{"compound": "Ti₂SiC", "space_group": "P4/mmm, #123", "method": "RPA@r²SCAN", "remark": "doubtful: the cell and its end members may not have kept one structure", "TiC–TiSi mixing energy (Fm3̄m endmembers as reference) [meV/atom]": 443.7}